formula, space group, case, functional, remark, result
amorphous phase of In-Ga-Zn-O with 2:3:1 cation stoichiometry, -, "O atom (neighbours Ga at 1.89 Å (which has 4 O), In at 2.08 Å (6 O), In at 2.12 Å (6 O); 3.74 Å from the defect) at interstitial H (charge -1; as H on metal; nearest metals Ga at 1.9 Å, Ga at 2.0 Å, In at 2.0 Å, Zn at 2.6 Å and In at 3.3 Å)", r2SCAN meta-GGA, such values missed their lab check; a learned potential made the glass; usually not the lowest form at this charge, quadrupole coupling C_Q of ¹⁷O 4.40 MHz; field-gradient asymmetry η 0.44
amorphous indium-gallium oxide (2:1 In:Ga), -, "O atom (bonded to 2 In and 1 Ga; 2.72 Å from the defect) at an O vacancy (charge +2; the missing O was bonded to 2 In and 2 Ga; nearest metals In at 1.8 Å, Ga at 2.1 Å, In at 2.2 Å, Ga at 2.6 Å and Ga at 3.4 Å)", HSE06 on r2SCAN geometries, such values missed their lab check; a learned potential made the glass; includes a lasting rearrangement of the glass, quadrupole coupling C_Q of ¹⁷O 4.58 MHz
MoC, P-6m2, "Fe migration by the vacancy mechanism, on C's site, paired with a vacancy of C", optB86b-vdW on r2SCAN geometries, not checked against measurements; a lower path may be missing; activation energies built on it missed their lab check, migration barrier (within the (001) plane) 2.57 eV; upper bound on the migration barrier (in all three dimensions) 4.43 eV; top of the highest hop in which the guest moves (above the lowest guest-vacancy pair) 2.49 eV
"hydroxylated α-cristobalite SiO2(101) (single silanols, 4.9 OH/nm²)", -, "band of the Ru-C stretch of CH bonded to two C and Ru (one mode per cell) at the reacting site before the step O-Ru(C5H5)* + H2O + H2O → O-Ru(OH)* + CpH + H2O (earlier: RuCp2 binds at O-H and loses Cp as CpH), A_cell = 1.6 nm²", rev-vdW-DF2, -, mean length of the stretching bonds 2.093 Å
A-type lanthanum(III) oxide, -, "(N_O + Al_La) complex, charge 0, spin 1/2, on the O site with 6 La at a mean 2.73 Å, about Cs symmetry, nucleus: N with 5 La at 2.43 to 2.75 Å, part of the defect and with the most spin", PBEsol on HSE06 geometries, this charge is never the stable one, isotropic ¹⁴N hyperfine coupling a 15.4 MHz; axial ¹⁴N hyperfine coupling b (A∥ = a + 2b) 34.0 MHz; quadrupole coupling eQVzz/h of ¹⁴N 5.38 MHz; net spin on the atom (in its Voronoi cell) 0.827 electrons
the reaction Hf(NH2)CpCl2* → HfCpCl2* + NH2* on Hf/N-terminated HfN(100), -, -, RPBE//rev-vdW-DF2, this method puts whole depositions too far uphill, reaction energy (each species adsorbed separately) 0.51 eV
clean ZrN(100), -, "etch step *NH + HF(g) → F (on 1 Zr) + *NH-H (HF splitting its H-F bond; once the site has reacted with 1 HF), A = 1.36 nm² per surface cell", transition-state theory on r2SCAN+rVV10, not checked against measurements; a barrierless path may exist, "log10 of the rate constant of crossing the barrier in s⁻¹ (from the adsorbed state, 25 °C) -2.9; log10 of the rate constant of crossing the barrier in s⁻¹ (from the adsorbed state, 250 °C) 4.2; log10 of the rate constant of crossing the barrier in s⁻¹ (from the adsorbed state, 600 °C) 8.0"
insertion reaction WOCl4 + SiHCl → WO(SiHCl2)Cl3 in the gas phase, -, -, r2SCAN-D4//ωB97X-D3(BJ), the same calculation in ωB97M-V missed its lab check on transition metals' reaction enthalpies, reaction enthalpy at 298 K -222.3 kJ/mol
manganese-doped wurtzite ZnO (33.3% of cation sites), -, "stress-free, single Zn32Mn16O48 special quasirandom structure, lowest-barrier path found without constraints for polarization reversal in 48 formula units", HSE06 on r2SCAN+rVV10 geometries, "not checked against measurements; an electronic state is unsure; a structure has almost no gap, so the k-mesh may be too coarse; its saddle is one of uniform reversal", switching barrier 91.4 meV per formula unit
dipolar dissociation (DD) channel e⁻ + Co(CO)(NO)(N2) → [NO]⁻ + [Co(CO)(N2)]⁺ + e⁻ (gas phase), -, -, CCSD(T)//ωB97X-D3(BJ), not checked against measurements; some of this molecule's thresholds have a large triples correction, thermochemical threshold energy at 0 K 8.60 eV
reaction Ru(PhEt)(chd)* → Ru(cyclo[CH2CHCHCHCHCH])(PhEt)* + H* on Ru(10-15) precovered with 5.9 NH per nm², -, "1.69 nm² cell, PhEt: ethylbenzene, chd: 1,3-cyclohexadiene", harmonic transition-state theory on r2SCAN+rVV10//rev-vdW-DF2, "the same calculation in rev-vdW-DF2 missed its lab check on clean surfaces' barriers; the barrier may be far too high, as the path may not begin at the reactant's lowest pose; the layer rearranges into a higher form than its reference, and a lower one may exist; the search may have missed a lower arrangement of the layer; the barrier may be too low, as DFT didn't follow the whole path; may be too fast, as any rise to the separated fragments isn't counted", "log10 of the reaction probability per collision from the gas (300 °C, if the layer doesn't block it) 0.0"
c-boron nitride, -, "Cr_B center, charge -2, spin 5/2, about Td symmetry, nucleus: B with 4 N at 1.55 to 1.57 Å, 3.61 Å from the atom with the most spin, mean of 6 alike", r2SCAN on HSE06 geometries, -, quadrupole coupling eQVzz/h of ¹¹B -0.25 MHz; net spin on the atom (in its Voronoi cell) 0.006 electrons
interstitial O near the interface of HfO2 on Si(001), -, "0.9 Å into the amorphous HfO2 from interface 2, the lower (001) face of Si against HfO2, bonded to 1 Hf + 1 Si at charge 0, bonded to 1 Hf + 1 Si at charge -2", HSE06 hybrid DFT, one site in one model; a metastable level; its rebonding leaves an atom further out short of a bond; this method missed its lab check; includes rebonding, vertical level above valence band of Si (charge -2 to -1) -0.18 eV; relaxation energy after the vertical transition (charge -2 to -1) 0.36 eV; mass-weighted displacement ΔQ between the charge states (-1/-2) 19.1 amu^½ Å
Cu diffusion along the coincidence interface of Ru(0001) with Al-terminated α-Al2O3(0001), -, "3:1 coincidence cell, rotation angle 30°, Al2O3 strained by -1.6% and -1.6%", RPBE, the same calculation in r2SCAN missed its lab check; an idealized interface; the cell's two interfaces act on each other across the thin layer, energy of the substitutional Cu above the most stable state of Cu there 0.00 eV; energy of the pair of substitutional Cu and a vacancy on Ru sites above the most stable state of Cu there 1.01 eV; energy of the Cu interstitial or interstitialcy above the most stable state of Cu there 2.57 eV
cobalt disilicide, Fm-3m, "P_i diffusion, ground state P on a Co site with the Co atom pushed out, 1 bar P2, dilute limit, no compound formation", PBEsol + harmonic transition-state theory on rescaled r2SCAN geometries and vibrations, not checked against measurements; reaching this path from the most stable site may cost more, log10 of the permeability in atoms/(m s) (100 °C) -15.3; log10 of the permeability in atoms/(m s) (400 °C) -0.5; log10 of the permeability in atoms/(m s) (800 °C) 6.5
wurtzite AlN with Y on 33.3% of the cation sites, -, "(0001) film at +3% biaxial strain, one quasi-random Al32Y16N48 cell, uniform polarization reversal through the layered hexagonal structure", r2SCAN+rVV10, -, spontaneous polarization (half the charge switched along c) 88.5 μC/cm²; mean travel of the anions relative to the cations 0.923 Å; effective charge of an anion over its travel -3.08 e